Computed values

Formula & Space group & Case & Functional & Remark & Result \\
\hline
one Re atom on free-standing monolayer h-BN with a four-atom hole (one B and its three neighbours) & - & - & RPBE on r2SCAN+rVV10 geometries & the same calculation in r2SCAN+rVV10 missed its lab check; a second code binds it more weakly & E$_{sheet}$ + E$_{free}$ atom − E$_{sheet}$+atom at the most stable site 2.67 eV \\
ruthenium & #194 & Ti–Ti solute pair (both atoms on Ru lattice sites), 96-site supercell, 3.76 Å apart, on lattice sites 3.79 Å apart, sharing 4 host neighbours & r2SCAN & this method missed its lab check on indium's pairs in Cu and Ag & binding energy of the complex (positive if association is favoured) -0.043 eV \\
Ru adatom on free-standing 1H-WSe$_{2}$ monolayer with a WSe_3 vacancy cut from the upper face, one W removed with three of its Se neighbours & - & - & r2SCAN+rVV10 & this method missed its lab check & E$_{sheet}$ + E$_{free}$ atom − E$_{sheet}$+atom at the most stable site 6.98 eV; transition-state energy relative to the isolated atom, for passage through the sheet -5.93 eV; adsorption energy at the most stable site relative to bulk Ru, negative if more stable than the bulk -0.31 eV; energy of the penetration transition state referenced to bulk Ru 0.74 eV; energy of the most strongly bound site measured from the adatom state on the pristine sheet -4.81 eV; saddle-point energy for permeation through the sheet, relative to an adatom on the pristine sheet -3.76 eV \\
one Mg atom on free-standing graphene with a four-atom hole (one C and its three neighbours) & - & - & RPBE on r2SCAN+rVV10 geometries & the same calculation in r2SCAN+rVV10 missed its lab check & E$_{sheet}$ + E$_{free}$ atom − E$_{sheet}$+atom at the most stable site 0.42 eV; transition-state energy relative to the isolated atom, for passage through the sheet -0.39 eV; energy of the most strongly bound site measured from the adatom state on the pristine sheet -0.47 eV; saddle-point energy for permeation through the sheet, relative to an adatom on the pristine sheet -0.44 eV \\
one W atom on free-standing monolayer 1T-PtS2 with two S vacancies, one in each face and as close as they can be & - & - & rev-vdW-DF2 on r2SCAN+rVV10 geometries & the same calculation in r2SCAN+rVV10 missed its lab check; the empty opening is metastable; a lower state that displaces an atom of the sheet isn't counted & E$_{sheet}$ + E$_{free}$ atom − E$_{sheet}$+atom at the most stable site 6.93 eV \\
one V atom on free-standing graphene with a Stone-Wales defect & - & - & r2SCAN+rVV10 & this method missed its lab check & E$_{sheet}$ + E$_{free}$ atom − E$_{sheet}$+atom at the most stable site 2.15 eV; transition-state energy relative to the isolated atom, for passage through the sheet 0.71 eV; adsorption energy at the most stable site relative to bulk V, negative if more stable than the bulk 2.77 eV; energy of the penetration transition state referenced to bulk V 5.62 eV; energy of the most strongly bound site measured from the adatom state on the pristine sheet -1.06 eV; saddle-point energy for permeation through the sheet, relative to an adatom on the pristine sheet 1.79 eV \\
one Zn atom on free-standing monolayer 1H-MoS2 with a vacancy of one Mo and three of its S neighbours (cut from the upper face) & - & - & rev-vdW-DF2 on r2SCAN+rVV10 geometries & the same calculation in r2SCAN+rVV10 missed its lab check & E$_{sheet}$ + E$_{free}$ atom − E$_{sheet}$+atom at the most stable site 1.27 eV; energy of the most strongly bound site measured from the adatom state on the pristine sheet -1.12 eV \\
one Ti atom on free-standing monolayer h-BN with a four-atom hole (one N and its three neighbours) whose 6 rim atoms each carry one H & - & - & r2SCAN+rVV10 & this method missed its lab check & E$_{sheet}$ + E$_{free}$ atom − E$_{sheet}$+atom at the most stable site 0.91 eV; transition-state energy relative to the isolated atom, for passage through the sheet 0.16 eV; adsorption energy at the most stable site relative to bulk Ti, negative if more stable than the bulk 3.97 eV; energy of the penetration transition state referenced to bulk Ti 5.03 eV; energy of the most strongly bound site measured from the adatom state on the pristine sheet -0.07 eV; saddle-point energy for permeation through the sheet, relative to an adatom on the pristine sheet 0.99 eV \\
lone platinum (Pt) atom on free-standing monolayer h-BN with an isolated B vacancy, lattice stretched 2% in both in-plane directions & - & - & r2SCAN+rVV10 & this method missed its lab check & E$_{sheet}$ + E$_{free}$ atom − E$_{sheet}$+atom at the most stable site 7.14 eV; transition-state energy relative to the isolated atom, for passage through the sheet -6.08 eV; adsorption energy at the most stable site relative to bulk Pt, negative if more stable than the bulk -1.03 eV; energy of the penetration transition state referenced to bulk Pt 0.03 eV; energy of the most strongly bound site measured from the adatom state on the pristine sheet -5.29 eV; saddle-point energy for permeation through the sheet, relative to an adatom on the pristine sheet -4.23 eV \\
Cu & Fm-3m & Cl-Cl pair (Cl on Cu's site), 108-site supercell, 4.85 Å apart, on lattice sites 4.37 Å apart, sharing 2 host neighbours & r2SCAN & this method missed its lab check on indium's pairs in Cu and Ag; the interaction reaches far, so further shells and periodic images may matter & binding energy of the complex (positive if association is favoured) -0.079 eV \\
one Ti atom on free-standing monolayer 1H-TaS2 with one Ta vacancy & - & - & RPBE on rev-vdW-DF2 geometries & the same calculation in r2SCAN+rVV10 missed its lab check & E$_{sheet}$ + E$_{free}$ atom − E$_{sheet}$+atom at the most stable site 10.43 eV; energy of the most strongly bound site measured from the adatom state on the pristine sheet -4.64 eV \\
Cu adatom on free-standing 1H-MoSe$_{2}$ monolayer with a Mo monovacancy & - & - & HSE06+rVV10 on r2SCAN+rVV10 geometries & the same calculation in r2SCAN+rVV10 missed its lab check & E$_{sheet}$ + E$_{free}$ atom − E$_{sheet}$+atom at the most stable site 5.10 eV; transition-state energy relative to the isolated atom, for passage through the sheet -4.85 eV; energy of the most strongly bound site measured from the adatom state on the pristine sheet -3.83 eV; saddle-point energy for permeation through the sheet, relative to an adatom on the pristine sheet -3.58 eV \\
Na single atom on pristine 1H-phase WSe$_{2}$ monolayer, free-standing & - & - & RPBE on r2SCAN+rVV10 geometries & the same calculation in r2SCAN+rVV10 missed its lab check & E$_{sheet}$ + E$_{free}$ atom − E$_{sheet}$+atom at the most stable site 0.17 eV; transition-state energy relative to the isolated atom, for passage through the sheet 6.03 eV \\
one Cu atom on free-standing pristine monolayer 1H-MoS2, at 6% biaxial tension & - & - & rev-vdW-DF2 on r2SCAN+rVV10 geometries & the same calculation in r2SCAN+rVV10 missed its lab check & E$_{sheet}$ + E$_{free}$ atom − E$_{sheet}$+atom at the most stable site 1.97 eV; transition-state energy relative to the isolated atom, for passage through the sheet 0.20 eV \\
one Ti atom on defect-free freestanding single-layer GaS & - & - & rev-vdW-DF2 on r2SCAN+rVV10 geometries & the same calculation in r2SCAN+rVV10 missed its lab check; a lower state that displaces an atom of the sheet isn't counted & E$_{sheet}$ + E$_{free}$ atom − E$_{sheet}$+atom at the most stable site 2.54 eV \\
single Ag atom on free-standing graphene with a three-atom vacancy & - & - & r2SCAN+rVV10 & this method missed its lab check & E$_{sheet}$ + E$_{free}$ atom − E$_{sheet}$+atom at the most stable site 3.45 eV; transition-state energy relative to the isolated atom, for passage through the sheet -2.24 eV; adsorption energy at the most stable site relative to bulk Ag, negative if more stable than the bulk -0.29 eV; energy of the penetration transition state referenced to bulk Ag 0.92 eV; energy of the most strongly bound site measured from the adatom state on the pristine sheet -3.18 eV; saddle-point energy for permeation through the sheet, relative to an adatom on the pristine sheet -1.97 eV \\
one Ta atom on defect-free freestanding single-layer 1T-ZrS$_{2}$ & - & - & HSE06+rVV10 on r2SCAN+rVV10 geometries & the same calculation in r2SCAN+rVV10 missed its lab check; may not be converged & E$_{sheet}$ + E$_{free}$ atom − E$_{sheet}$+atom at the most stable site 5.67 eV; transition-state energy relative to the isolated atom, for passage through the sheet -3.78 eV \\
W single atom + V_Se(top) + V_Se(bottom), nearest pair, in free-standing 1T-PtSe$_{2}$ monolayer & - & - & RPBE on r2SCAN+rVV10 geometries & the same calculation in r2SCAN+rVV10 missed its lab check; a lower state that displaces an atom of the sheet isn't counted & E$_{sheet}$ + E$_{free}$ atom − E$_{sheet}$+atom at the most stable site 5.23 eV \\
one W atom on free-standing monolayer 1H-WS2 with one W vacancy & - & - & HSE06+rVV10 on r2SCAN+rVV10 geometries & the same calculation in r2SCAN+rVV10 missed its lab check & E$_{sheet}$ + E$_{free}$ atom − E$_{sheet}$+atom at the most stable site 16.03 eV; energy of the most strongly bound site measured from the adatom state on the pristine sheet -14.68 eV \\
Al & Fm-3m & Mo-H pair (Mo on Al's site and interstitial H), 108-site supercell, 1.77 Å apart, sharing 3 host neighbours, H beside 3 Al & r2SCAN & not checked against measurements & binding energy of the complex (positive if association is favoured) 0.092 eV \\
one Ta atom on free-standing monolayer 1H-MoS2 with one S vacancy in the upper face & - & - & rev-vdW-DF2 on r2SCAN+rVV10 geometries & the same calculation in r2SCAN+rVV10 missed its lab check; a lower state that displaces an atom of the sheet isn't counted & E$_{sheet}$ + E$_{free}$ atom − E$_{sheet}$+atom at the most stable site 6.22 eV; energy of the most strongly bound site measured from the adatom state on the pristine sheet -3.05 eV \\
individual Al atom on a free-standing 1H-WS$_{2}$ membrane with a hole of one W atom and the six S atoms bonded to it & - & - & HSE06+rVV10 on r2SCAN+rVV10 geometries & the same calculation in r2SCAN+rVV10 missed its lab check; the empty opening is metastable & E$_{sheet}$ + E$_{free}$ atom − E$_{sheet}$+atom at the most stable site 7.38 eV; energy of the most strongly bound site measured from the adatom state on the pristine sheet -6.22 eV \\
Re single atom on pristine 1H-phase TaS$_{2}$ monolayer, free-standing & - & - & rev-vdW-DF2 & the same calculation in r2SCAN+rVV10 missed its lab check; a second code binds it more weakly & E$_{sheet}$ + E$_{free}$ atom − E$_{sheet}$+atom at the most stable site 6.23 eV; transition-state energy relative to the isolated atom, for passage through the sheet -3.45 eV \\
single Al atom on unsupported pristine trigonal-prismatic (1H) monolayer MoS$_{2}$ at 6% equibiaxial tensile strain & - & - & r2SCAN+rVV10 & this method missed its lab check & E$_{sheet}$ + E$_{free}$ atom − E$_{sheet}$+atom at the most stable site 2.47 eV; transition-state energy relative to the isolated atom, for passage through the sheet -1.15 eV; adsorption energy at the most stable site relative to bulk Al, negative if more stable than the bulk 1.27 eV; energy of the penetration transition state referenced to bulk Al 2.58 eV \\